First-principles data

β-Si₃N₄(0001) with 6.0 NH₂ and 6.0 NH per nm², after replacing 4.0 NH₂ per nm² by Cl, 1.50 nm² surface cell
functional: r2SCAN+rVV10
remark: from a provisional projection
mean ICOHP of the intact back bonds to N before the modification (surface Si bonded to 1 Cl of the added atoms): -8.21 eV
mean ICOHP of the intact back bonds to N after the modification (surface Si bonded to 1 Cl of the added atoms): -8.24 eV